Computed values

HSE06 run on Cl6Cs2GePb (space group Fm-3m, cubic) (remark: doubtful: it includes the strain energy of another functional's geometry) finished: energy of mixing from CsGeCl3 and CsPbCl3 in the R3m structure = 14.19 meV/atom